compound, case, theory, remark, O 1s XPS binding energy shift (initial-state approximation) referenced to the mean of all O sites in the defect-free film [eV], initial-state O 1s core-level binding energy shift relative to the same atom in the defect-free structure [eV]
"amorphous mixed oxide of indium, gallium and zinc in the atomic proportions 1:1:4", "O atom (bonded to 1 Ga and 3 Zn; 3.37 Å from the defect) at an O vacancy (charge +2; the missing O was bonded to 1 Ga and 3 Zn; nearest metals Ga at 1.8 Å, Zn at 2.0 Å, Zn at 2.3 Å, Zn at 2.5 Å and Ga at 2.9 Å)", DFT-r2SCAN, "not checked against measurements; a learned potential made the glass; without the cell's charged background, about 0.2 eV higher per unit of positive charge; with the core hole its sign may differ", 0.82, 0.20
amorphous In-Ga oxide (In:Ga = 1:5), "O atom (bonded to 3 Ga; 3.70 Å from the defect) at an O vacancy with one H 2.9 Å away (charge -1; as H on metal; the missing O was bonded to 4 Ga; the metals nearest to the vacant site are Ga at 1.4 Å, Ga at 1.5 Å, Ga at 2.4 Å, Ga at 3.5 Å and Ga at 3.8 Å)", DFT-r2SCAN, "not checked against measurements; a learned potential made the glass; metals trap two of the electrons, and in HSE06 such forms are almost never as stable as charge +1; without the cell's charged background, about 0.2 eV higher per unit of positive charge; with the core hole its sign may differ", -0.38, -0.71
amorphous-phase Ga2O3, "O atom (bonded to 3 Ga; 2.77 Å from the defect) at interstitial H (charge -1; as a hydroxyl; nearest metals Ga at 2.4 Å, Ga at 2.6 Å, Ga at 3.0 Å, Ga at 3.4 Å and Ga at 3.4 Å)", DFT-r2SCAN, "not checked against measurements; a learned potential made the glass; metals trap two of the electrons; includes a lasting rearrangement of the glass; without the cell's charged background, about 0.2 eV higher per unit of positive charge; with the core hole its sign may differ", -0.09, 0.14
amorphous Ga-Zn oxide (Ga:Zn = 1:1), "O atom (bonded to 2 Ga and 1 Zn; 3.26 Å from the defect) at an O vacancy (charge 0; the missing O was bonded to 2 Ga and 1 Zn; nearest metals Ga at 1.4 Å, Zn at 1.9 Å, Ga at 2.0 Å, Ga at 3.3 Å and Ga at 3.4 Å)", DFT-r2SCAN, not checked against measurements; a learned potential made the glass; with the core hole its sign may differ, 0.19, 0.06
amorphous indium-gallium oxide (3:1 In:Ga), "O atom (bonded to 3 In; 3.33 Å from the defect) at interstitial H (charge -1; as H on metal; nearest metals In at 1.8 Å, In at 2.1 Å, In at 2.8 Å, In at 2.9 Å and In at 3.5 Å)", DFT-r2SCAN, "not checked against measurements; a learned potential made the glass; usually not the lowest form at this charge; without the cell's charged background, about 0.2 eV higher per unit of positive charge; with the core hole its sign may differ", -0.09, 0.09
amorphous gallium-zinc oxide (5:1 Ga:Zn), "O atom (bonded to 3 Ga; 2.97 Å from the defect) at an O vacancy (charge 0; the missing O was bonded to 2 Ga and 1 Zn; nearest metals Ga at 1.4 Å, Ga at 1.6 Å, Zn at 2.3 Å, Ga at 2.8 Å and Ga at 3.2 Å)", DFT-r2SCAN, not checked against measurements; a learned potential made the glass; with the core hole its sign may differ, -0.02, 0.06
amorphous indium-zinc oxide (1:5 In:Zn), "O atom (bonded to 4 Zn; 3.83 Å from the defect) at an O vacancy (charge +2; the missing O was bonded to 4 Zn; nearest metals Zn at 2.1 Å, Zn at 2.4 Å, Zn at 2.5 Å, Zn at 3.1 Å and Zn at 3.2 Å)", DFT-r2SCAN, "not checked against measurements; a learned potential made the glass; includes a lasting rearrangement of the glass; without the cell's charged background, about 0.2 eV higher per unit of positive charge; with the core hole its sign may differ", -0.17, -0.16
amorphous Ga-Zn oxide (Ga:Zn = 1:5), "O atom (bonded to 4 Zn; 3.20 Å from the defect) at an O vacancy (charge +2; the missing O was bonded to 1 Ga and 3 Zn; nearest metals Zn at 2.0 Å, Zn at 2.4 Å, Zn at 2.6 Å, Ga at 2.6 Å and Zn at 3.0 Å)", DFT-r2SCAN, "not checked against measurements; a learned potential made the glass; without the cell's charged background, about 0.2 eV higher per unit of positive charge; with the core hole its sign may differ", 0.03, -0.01
"amorphous mixed oxide of indium, gallium and zinc in the atomic proportions 2:1:2", "O atom (bonded to 4 Zn; 3.72 Å from the defect) at an O vacancy (charge +2; the missing O was bonded to 1 In and 3 Zn; nearest metals Zn at 1.9 Å, Zn at 2.4 Å, Zn at 2.4 Å, In at 2.6 Å and Zn at 3.1 Å)", DFT-r2SCAN, "not checked against measurements; a learned potential made the glass; without the cell's charged background, about 0.2 eV higher per unit of positive charge; with the core hole its sign may differ", 0.08, -0.07
"amorphous mixed oxide of indium, gallium and zinc in the atomic proportions 2:3:1", "O atom (bonded to 2 In, 1 Ga and 1 Zn; 3.10 Å from the defect) at an O vacancy (charge +2; the missing O was bonded to 2 In and 2 Ga; nearest metals Ga at 2.4 Å, In at 2.5 Å, Ga at 2.6 Å, In at 2.9 Å and In at 3.6 Å)", DFT-r2SCAN, "not checked against measurements; a learned potential made the glass; without the cell's charged background, about 0.2 eV higher per unit of positive charge; with the core hole its sign may differ", -0.44, 0.24
amorphous In-Ga oxide (In:Ga = 1:2), "O atom (bonded to 3 In and 1 Ga; 3.26 Å from the defect) at an O vacancy holding one H (charge -1; as H on metal; the missing O was bonded to 2 In and 2 Ga; nearest metals In at 1.8 Å, Ga at 2.0 Å, In at 2.1 Å, Ga at 2.5 Å and Ga at 3.7 Å)", DFT-r2SCAN, "not checked against measurements; a learned potential made the glass; metals trap two of the electrons, and in HSE06 such forms are almost never as stable as charge +1; without the cell's charged background, about 0.2 eV higher per unit of positive charge; with the core hole its sign may differ", -0.33, -0.15
"amorphous mixed oxide of indium, gallium and zinc in the atomic proportions 1:4:1", "O atom (bonded to 2 In and 2 Ga; 3.91 Å from the defect) at interstitial H (charge +1; as a hydroxyl; nearest metals Ga at 2.4 Å, Ga at 2.4 Å, Ga at 2.7 Å, In at 3.1 Å and Ga at 3.1 Å)", DFT-r2SCAN, "not checked against measurements; a learned potential made the glass; without the cell's charged background, about 0.2 eV higher per unit of positive charge; with the core hole its sign may differ", 0.11, 0.14